Simulation summary

Compound & Symmetry & Functional & Result \\
\hline
monoclinic K$_{3}$Cu$_{3}$Ta$_{2}$S$_{8}$ & C2/c & r²SCAN+rVV10 & G-modulus 11.1 GPa; E-modulus 28.3 GPa; Poisson coefficient 0.28; ρ 3.93 g cm⁻³; bulk modulus −V(∂P/∂V) 17.4 GPa; A^U 3.0 \\
orthorhombic BaYAuSe$_{3}$ & Cmcm & r²SCAN+rVV10 shifted to the HSE06 gap & refractive index extrapolated to infinite wavelength 2.70; electronic part of the relative permittivity (ε$_{el}$) 7.27; index of refraction n for 589 nm light 2.98; static electronic birefringence 0.070; birefringence at 589 nm 0.123; threshold energy for direct absorption of 1 per micrometer 2.27 eV \\
rhombohedral BaMgZn$_{4}$Al$_{2}$ & R-3m & r²SCAN & g(E$_{F}$) 0.34 per eV per atom \\
KPuTeCl2 & Cmcm & r²SCAN+rVV10 & net magnetization 1.00 μ_B/atom \\
BaCaAu2In2 & P-3m1 & r²SCAN & electron occupation of the 5p subshell per indium atom 2.7; indium 5p band centre (filled states only, Fermi level at zero) -2.03 eV \\
orthorhombic Li$_{4}$Ra$_{3}$As$_{4}$ & Immm & r²SCAN+rVV10 & convex hull distance ΔE$_{hull}$ 11 meV per atom; energy of cohesion 3.18 eV/atom; ρ 5.91 g cm⁻³; SOC-corrected formation energy -1.020 eV/atom \\
Fe3GaGe2 & P6/mmm & r²SCAN & NN Fe–Ge separation 2.48 Å; NN Fe–Ga separation 2.49 Å \\
hexagonal Y$_{3}$RhAu$_{2}$In$_{3}$ & P-62m & r²SCAN & C$_{11}$ 152 GPa; C$_{12}$ 69.6 GPa; C$_{13}$ 81.2 GPa; C$_{33}$ 116 GPa; C$_{44}$ 58.3 GPa \\
Sr2Y4Sb3N2 & I4/mmm & r²SCAN+rVV10 & average atomic basin volume of strontium from Bader analysis 20.6 Å³; average atomic basin volume of yttrium from Bader analysis 15.9 Å³; average atomic basin volume of antimony from Bader analysis 47.7 Å³; average atomic basin volume of nitrogen from Bader analysis 18.9 Å³ \\
monoclinic MnCrVSe$_{4}$ & Cm & r²SCAN & electron occupation of the 4p subshell per selenium atom 4.7; selenium 4p band centre (filled states only, Fermi level at zero) -3.51 eV \\
rhombohedral BaCaRu$_{2}$O$_{8}$ & R-3 & r²SCAN & NN Ru–O separation 1.77 Å; NN Ca–O separation 2.35 Å; NN Ba–O separation 2.92 Å \\
hexagonal Sc$_{3}$PdGa$_{3}$Si$_{2}$ & P-62m & r²SCAN & reflectance trough wavelength 520 nm; reflectance R(λ$_{dip}$) 49 % \\
orthorhombic C$_{10}$H$_{10}$Cl$_{5}$FeN$_{2}$ & Ama2 & r²SCAN+rVV10 & electron occupation of the 2p subshell per nitrogen atom 3.2; mean energy of the filled nitrogen 2p states measured from the valence band edge -6.96 eV; electron occupation of the 1s subshell per hydrogen atom 0.6; mean energy of the filled hydrogen 1s states measured from the valence band edge -6.46 eV; electron occupation of the 3d subshell per iron atom 5.9; mean energy of the filled iron 3d states measured from the valence band edge -3.98 eV \\
orthorhombic CaAuZn$_{5}$ & Pnma & r²SCAN & g(E$_{F}$) 0.16 per eV per atom \\
monoclinic Ba$_{2}$FeScO$_{5}$ & P2$_{1}$/m & r²SCAN+U & C$_{44}$ 61.1 GPa; C$_{55}$ 28.1 GPa; C$_{66}$ 63.6 GPa; C$_{15}$ -22.5 GPa; C$_{25}$ -7.7 GPa; C$_{35}$ 3.0 GPa \\
triclinic UHCl$_{6}$ & P-1 & r²SCAN+rVV10 & electron effective mass m* 19.00 m0 \\